Calculated properties

Formula, Space group, Case, Functional, Remark, Result
MnSnF₆, R-3, temperature: 300, hybrid DFT (HSE06), without scattering by spins, lattice thermal conductivity in its best direction at 300 K by the Boltzmann equation in HSE06 1.76 W/(m K); mean lattice thermal conductivity with one isotope of each element at 300 K by the Boltzmann equation in HSE06 1.61 W/(m K); lattice thermal conductivity along a at 300 K by the Boltzmann equation in HSE06 1.54 W/(m K); lattice thermal conductivity along b at 300 K by the Boltzmann equation in HSE06 1.54 W/(m K); lattice thermal conductivity along c at 300 K by the Boltzmann equation in HSE06 1.76 W/(m K)
HgGeTeO₆, P312, temperature: 300, hybrid DFT (HSE06), -, lattice thermal conductivity in its best direction at 300 K by the Boltzmann equation in HSE06 7.13 W/(m K); mean lattice thermal conductivity with one isotope of each element at 300 K by the Boltzmann equation in HSE06 5.76 W/(m K); share of the heat-carrying phonons' scattering that is by four-phonon collisions at 300 K by the Boltzmann equation in HSE06 9.7 %; free path beyond which half of the heat is carried at 300 K by the Boltzmann equation in HSE06 10.4 nm; lattice thermal conductivity along a at 300 K by the Boltzmann equation in HSE06 7.13 W/(m K); lattice thermal conductivity along b at 300 K by the Boltzmann equation in HSE06 7.13 W/(m K)
orthorhombic Ba2SiO4, Pnma, temperature: 300, hybrid DFT (HSE06), -, lattice thermal conductivity in its best direction at 300 K by the Boltzmann equation in HSE06 0.95 W/(m K); mean lattice thermal conductivity with one isotope of each element at 300 K by the Boltzmann equation in HSE06 0.90 W/(m K); share of the heat-carrying phonons' scattering that is by four-phonon collisions at 300 K by the Boltzmann equation in HSE06 24.1 %; free path beyond which half of the heat is carried at 300 K by the Boltzmann equation in HSE06 2.4 nm; lattice thermal conductivity along a at 300 K by the Boltzmann equation in HSE06 0.95 W/(m K); lattice thermal conductivity along b at 300 K by the Boltzmann equation in HSE06 0.94 W/(m K)
Mg3ZnTe4, P-43m, temperature: 300, hybrid DFT (HSE06), -, lattice thermal conductivity in its best direction at 300 K by the Boltzmann equation in HSE06 11.29 W/(m K); mean lattice thermal conductivity with one isotope of each element at 300 K by the Boltzmann equation in HSE06 11.73 W/(m K); share of the heat-carrying phonons' scattering that is by four-phonon collisions at 300 K by the Boltzmann equation in HSE06 17.0 %; free path beyond which half of the heat is carried at 300 K by the Boltzmann equation in HSE06 196.1 nm; lattice thermal conductivity along a at 300 K by the Boltzmann equation in HSE06 11.29 W/(m K); lattice thermal conductivity along b at 300 K by the Boltzmann equation in HSE06 11.29 W/(m K)
In₂AlSb₃, I-4m2, -, hybrid DFT (HSE06), -, lattice thermal conductivity in its best direction at 300 K by the Boltzmann equation in HSE06 15.50 W/(m K)
Al₅Sb₃Te₃, Pmm2, temperature: 300, hybrid DFT (HSE06), -, lattice thermal conductivity in its best direction at 300 K by the Boltzmann equation in HSE06 12.85 W/(m K); mean lattice thermal conductivity with one isotope of each element at 300 K by the Boltzmann equation in HSE06 8.58 W/(m K); share of the heat-carrying phonons' scattering that is by four-phonon collisions at 300 K by the Boltzmann equation in HSE06 17.1 %; free path beyond which half of the heat is carried at 300 K by the Boltzmann equation in HSE06 56.2 nm; lattice thermal conductivity along a at 300 K by the Boltzmann equation in HSE06 12.85 W/(m K); lattice thermal conductivity along b at 300 K by the Boltzmann equation in HSE06 4.84 W/(m K)
Mg₂ZnN₂, I4/mmm, -, hybrid DFT (HSE06), -, lattice thermal conductivity in its best direction at 300 K by the Boltzmann equation in HSE06 47.76 W/(m K)
pirquitasite (Ag₂ZnSnS₄), I-4, -, hybrid DFT (HSE06), -, lattice thermal conductivity in its best direction at 300 K by the Boltzmann equation in HSE06 1.46 W/(m K); rise in the lattice thermal conductivity in HSE06 at 300 K with one isotope of each element 0.47 %
ZnAlAsS, Pmn21, "temperature: 300, grain: 20", hybrid DFT (HSE06), -, lattice thermal conductivity in its best direction at 300 K by the Boltzmann equation in HSE06 17.77 W/(m K); mean lattice thermal conductivity with one isotope of each element at 300 K by the Boltzmann equation in HSE06 17.81 W/(m K); share of the heat-carrying phonons' scattering that is by four-phonon collisions at 300 K by the Boltzmann equation in HSE06 10.3 %; free path beyond which half of the heat is carried at 300 K by the Boltzmann equation in HSE06 226.8 nm; lattice thermal conductivity along a at 300 K by the Boltzmann equation in HSE06 17.77 W/(m K); lattice thermal conductivity along b at 300 K by the Boltzmann equation in HSE06 16.82 W/(m K)
GdRhTe, F-43m, temperature: 300, hybrid DFT (HSE06), "without scattering by spins, k-mesh untested", lattice thermal conductivity in its best direction at 300 K by the Boltzmann equation in HSE06 6.02 W/(m K); mean lattice thermal conductivity with one isotope of each element at 300 K by the Boltzmann equation in HSE06 6.16 W/(m K); lattice thermal conductivity along a at 300 K by the Boltzmann equation in HSE06 6.02 W/(m K); lattice thermal conductivity along b at 300 K by the Boltzmann equation in HSE06 6.02 W/(m K); lattice thermal conductivity along c at 300 K by the Boltzmann equation in HSE06 6.02 W/(m K)
Na2MoO4, Fd-3m, -, hybrid DFT (HSE06), -, lattice thermal conductivity in its best direction at 300 K by the Boltzmann equation in HSE06 1.99 W/(m K)
Rb₃LaSb₂O₆, P-3m1, temperature: 300, hybrid DFT (HSE06), -, lattice thermal conductivity in its best direction at 300 K by the Boltzmann equation in HSE06 1.64 W/(m K); mean lattice thermal conductivity with one isotope of each element at 300 K by the Boltzmann equation in HSE06 1.35 W/(m K); share of the heat-carrying phonons' scattering that is by four-phonon collisions at 300 K by the Boltzmann equation in HSE06 18.8 %; free path beyond which half of the heat is carried at 300 K by the Boltzmann equation in HSE06 13.1 nm; lattice thermal conductivity along a at 300 K by the Boltzmann equation in HSE06 1.64 W/(m K); lattice thermal conductivity along b at 300 K by the Boltzmann equation in HSE06 1.64 W/(m K)
CaMgGeO₄ olivine, -, -, hybrid DFT (HSE06), -, lattice thermal conductivity in its best direction at 300 K by the Boltzmann equation in HSE06 6.98 W/(m K)
MgZnSeS, P3m1, -, hybrid DFT (HSE06), -, lattice thermal conductivity in its best direction at 300 K by the Boltzmann equation in HSE06 18.30 W/(m K)
TiGe₂O₆, C2/c, temperature: 300, hybrid DFT (HSE06), -, lattice thermal conductivity in its best direction at 300 K by the Boltzmann equation in HSE06 6.02 W/(m K); mean lattice thermal conductivity with one isotope of each element at 300 K by the Boltzmann equation in HSE06 4.39 W/(m K); share of the heat-carrying phonons' scattering that is by four-phonon collisions at 300 K by the Boltzmann equation in HSE06 24.5 %; free path beyond which half of the heat is carried at 300 K by the Boltzmann equation in HSE06 10.6 nm; lattice thermal conductivity along a at 300 K by the Boltzmann equation in HSE06 3.56 W/(m K); lattice thermal conductivity along b at 300 K by the Boltzmann equation in HSE06 3.66 W/(m K)
Ge(TeO3)2, P21/c, temperature: 300, hybrid DFT (HSE06), -, lattice thermal conductivity in its best direction at 300 K by the Boltzmann equation in HSE06 10.74 W/(m K); mean lattice thermal conductivity with one isotope of each element at 300 K by the Boltzmann equation in HSE06 7.07 W/(m K); share of the heat-carrying phonons' scattering that is by four-phonon collisions at 300 K by the Boltzmann equation in HSE06 7.8 %; free path beyond which half of the heat is carried at 300 K by the Boltzmann equation in HSE06 55.9 nm; lattice thermal conductivity along a at 300 K by the Boltzmann equation in HSE06 10.69 W/(m K); lattice thermal conductivity along b at 300 K by the Boltzmann equation in HSE06 4.31 W/(m K)
ordered Cd₀.₇₅Zn₀.₂₅Se, P-43m, -, hybrid DFT (HSE06), -, lattice thermal conductivity in its best direction at 300 K by the Boltzmann equation in HSE06 6.92 W/(m K)
ZnAlPS, R3m, -, hybrid DFT (HSE06), -, lattice thermal conductivity in its best direction at 300 K by the Boltzmann equation in HSE06 23.29 W/(m K)
HgCrTeO₆, P312, temperature: 300, hybrid DFT (HSE06), without scattering by spins, lattice thermal conductivity in its best direction at 300 K by the Boltzmann equation in HSE06 7.91 W/(m K); mean lattice thermal conductivity with one isotope of each element at 300 K by the Boltzmann equation in HSE06 5.33 W/(m K); lattice thermal conductivity along a at 300 K by the Boltzmann equation in HSE06 7.22 W/(m K); lattice thermal conductivity along b at 300 K by the Boltzmann equation in HSE06 5.26 W/(m K); lattice thermal conductivity along c at 300 K by the Boltzmann equation in HSE06 2.87 W/(m K)
CuZn₂InSe₄, I-42m, -, hybrid DFT (HSE06), -, lattice thermal conductivity in its best direction at 300 K by the Boltzmann equation in HSE06 8.06 W/(m K)
wurtzstannite Cu₂ZnSnS₄, -, -, hybrid DFT (HSE06), -, lattice thermal conductivity in its best direction at 300 K by the Boltzmann equation in HSE06 9.21 W/(m K)
Ca₂Al₂O₅, Ima2, -, hybrid DFT (HSE06), -, lattice thermal conductivity in its best direction at 300 K by the Boltzmann equation in HSE06 6.07 W/(m K)
Cu₂In₂Se₃S, C2, -, hybrid DFT (HSE06), -, lattice thermal conductivity in its best direction at 300 K by the Boltzmann equation in HSE06 6.06 W/(m K)
Ba3Ga3TaSi2O14, P321, temperature: 300, hybrid DFT (HSE06), -, lattice thermal conductivity in its best direction at 300 K by the Boltzmann equation in HSE06 3.53 W/(m K); mean lattice thermal conductivity with one isotope of each element at 300 K by the Boltzmann equation in HSE06 2.76 W/(m K); share of the heat-carrying phonons' scattering that is by four-phonon collisions at 300 K by the Boltzmann equation in HSE06 7.9 %; free path beyond which half of the heat is carried at 300 K by the Boltzmann equation in HSE06 41.6 nm; lattice thermal conductivity along a at 300 K by the Boltzmann equation in HSE06 2.36 W/(m K); lattice thermal conductivity along b at 300 K by the Boltzmann equation in HSE06 2.36 W/(m K)